Calculated properties

HISS run on regular Si-Si bond with added H and NH2 near the interface of nitrided SiO2 on Si(001), 1.2 Å from interface 1 on the Si side (remark: one site in one model; one charge is only metastable; a lower structure may be missing; the same calculation in HSE06 missed its lab check) finished: transition level above valence band of Si (+2/0) = -0.02 eV, transition level above valence band of Si (+1/0) = -0.41 eV
DFT (PBEsol) run on wurtzite AlN alloyed with Be and Si at 4.17% and 4.17% of the cation sites, respectively, 0 GPa, one Al₄₄Be₂Si₂N₄₈ quasirandom supercell, lowest of the unconstrained ferroelectric switching paths found, 48 formula units (remark: not checked against measurements) finished: switching barrier = 86.7 meV per formula unit
RPBE at r²SCAN's lattice run on HfZrO₄ [Pc, No. 7], C-Al pair (C_O–Al_Hf), polar orthorhombic phase, Hf and Zr in alternate (001) planes, charge +3, at a 3-fold site of O, C1 symmetry, local vibrational mode: the 2nd highest of 3, an asymmetric O-C-O stretch (remark: its lab check passed, but had no case like this) finished: harmonic wavenumber = 1254 cm-1
G0W0@ωB97X-D3(BJ)//ωB97X-D3(BJ) run on gaseous FeCl(CO)4, name: tetracarbonylchloroiron (remark: not checked against measurements) finished: binding energy of occupied level 13 (counted from the highest, with levels of like energy grouped) = 11.4 eV, binding energy of occupied level 14 (counted from the highest, with levels of like energy grouped) = 15.4 eV, binding energy of occupied level 15 (counted from the highest, with levels of like energy grouped) = 15.5 eV, binding energy of occupied level 16 (counted from the highest, with levels of like energy grouped) = 15.5 eV, binding energy of occupied level 17 (counted from the highest, with levels of like energy grouped) = 16.7 eV, binding energy of occupied level 18 (counted from the highest, with levels of like energy grouped) = 17.0 eV
PW6B95-D3(BJ)//ωB97X-D3(BJ) run on the gas-phase ligand exchange TiCpCl3 + AlH3 → TiHCl3 + AlH2Cp (remark: not checked against measurements) finished: reaction enthalpy at 298 K = 110.3 kJ/mol
r²SCAN+rVV10 run on bilayer of GaSe-type Ga2SeTe (Se-Ga-Ga-Te from the bottom) midway between AbbA BaaB and AbbA CbbC stacking, stacking sequence read from the bottom up, capital letters denote anions (remark: not checked against measurements) finished: energy relative to AbbA BaaB stacking = 15.98 meV per unit cell, interlayer spacing between the facing atomic planes = 3.551 Å, electrostatic potential step (vacuum above minus below) = 687.1 mV
r²SCAN on HSE06 geometries run on zircon-type HfSiO₄, Ti-P pair (Ti_Hf–P_Si), charge -1, spin 1, about Cs symmetry, nucleus: O with 1 P at 1.51 Å and 1 Hf at 2.13 Å, 2.73 Å from the atom with the most spin (remark: in a test radical the isotropic part was over 25% off the all-electron value) finished: isotropic ¹⁷O hyperfine coupling a = -16.1 MHz, axial ¹⁷O hyperfine coupling b (A∥ = a + 2b) = -1.15 MHz
r²SCAN ΔSCF on r²SCAN+rVV10 geometries run on bare Ge(100), with buckled dimers (p(2×2)), F atom (bonded to W; one of 5 alike) of intact adsorbed WF6, coverage 0.78 per nm² (remark: not checked against measurements; partly dissociated, with a bond stretched by over 18%) finished: initial-state part of the F 1s shift (relative to F bonded to W in gaseous WF6) = -1.42 eV
HISS + transition-state theory with a kT/h prefactor run on Si dangling bond back-bonded to three N atoms near the interface of Si₃N₄ on the polar faces of Al₀.₂₅Ga₀.₇₅N, 5.1 Å into the amorphous Si3N4 from interface 2, the N face, (000-1), of Al0.25Ga0.75N against Si3N4, total charge 0, reaction: Si-H → bare Si + H on a nearby anion (remark: one path at one site in one model; not checked against measurements) finished: log10 of the zero-point-corrected forward rate per second (at 125 °C) = -16.1, log10 of the zero-point-corrected forward rate per second (at 400 °C) = -4.0, log10 of the zero-point-corrected reverse rate per second (at 125 °C) = 5.2, log10 of the zero-point-corrected reverse rate per second (at 400 °C) = 8.6
r²SCAN+rVV10 run on free-standing (10-10) film of 4 cation layers cut from hexagonal (P-3m1) La₂O₃, 2×1 slab with H₂O adsorbed on both sides, 2 per 48 Å² on each, indexed to a 3.9 × 3.9 × 6.1 Å cell (remark: not checked against measurements; sensitive to the arrangement of H) finished: mean bond length in cation layer 1 (counted from the face with the higher vacuum level) = 2.452 Å, mean bond length in cation layer 2 (counted from the face with the higher vacuum level) = 2.451 Å, mean bond length in cation layer 3 (counted from the face with the higher vacuum level) = 2.451 Å, mean bond length in cation layer 4 (counted from the face with the higher vacuum level) = 2.446 Å
ωB97X-D3(BJ) run on reactant complex of the gas-phase protolysis MoCp2Cl2 + HI → MoCpCl2I + CpH, spin-zero state finished: entropy at 298 K and 1 bar relative to the separated reactants = -148.6 J/(mol K), Cl-H distance (additional bond between the two reactants) = 2.06 Å, Cl-H Mayer bond order (additional bond between the two reactants) = 0.14, total Hirshfeld charge on the first reactant's atoms = 0.09 e
optB88-vdW//rev-vdW-DF2 run on elementary step H₂* + Cl* → HCl* + H* on Mo₅Si₃(110) with Si termination (remark: not checked against measurements) finished: reaction energy (each species adsorbed separately) = 0.95 eV
harmonic transition-state theory on rev-vdW-DF2 run on the reaction (CH3)2NNH2* → CH3N(CH2)NH2* + H* on Mo(110) precovered with 1.7 PhEt per nm², 1.75 nm² cell, PhEt: ethylbenzene (remark: this method missed its lab check on clean surfaces' barriers; the search may have missed a lower arrangement of the layer; may be too fast, as any rise to the separated fragments isn't counted) finished: log10 of the forward rate constant in s⁻¹ (200 °C) = 10.5, log10 of the forward rate constant in s⁻¹ (300 °C) = 10.9, log10 of the forward rate constant in s⁻¹ (400 °C) = 11.2
a mean-field microkinetic model on rev-vdW-DF2 (worse than guessing on published processes) run on thermal ALD of W on W(110) from W(CO)6, then O3, then H2, doses: 10 Pa for 2 s then 100 Pa for 10 s then 100 Pa for 10 s, with 5 s purges (remark: this model missed its lab check; the model has no sink for the precursor's carbon, so any that stays limits growth; saturation is unsure, as dense layers rebuild the surface; self-limited growth) finished: net W growth per cycle (400 °C) = 1.6 atoms/nm²
HSE06 on r²SCAN geometries run on a-InGaZnO₄ cooled at a rate of 270 × 10¹² K/s, O atom (bonded to 1 Ga and 2 Zn; 3.28 Å from the defect) at an O vacancy with one H 3.5 Å away (charge -1; as H on metal; the missing O was bonded to 1 In and 3 Zn; the metals nearest to the vacant site are In at 1.6 Å, In at 1.8 Å, Zn at 2.0 Å, Zn at 3.6 Å and In at 3.9 Å) (remark: such values missed their lab check; a learned potential made the glass; metals trap two of the electrons, and in HSE06 such forms are almost never as stable as charge +1; includes a lasting rearrangement of the glass) finished: quadrupole coupling C_Q of ¹⁷O = 4.49 MHz
r²SCAN+rVV10 on rev-vdW-DF2 geometries run on unpassivated tetragonal W₂N(001) slab with the β-Mo₂N structure, ordered monolayer of the carboxylic acid C19H38O2 (R-COOH → RCOO* + ½ H2, R = octadecyl), 3.64 molecules/nm², 2 per cell (remark: not checked against measurements; the uncoated surface has a lower, rebuilt form) finished: reaction energy per molecule (from the uncoated surface and the gas, negative if favourable) = -4.44 eV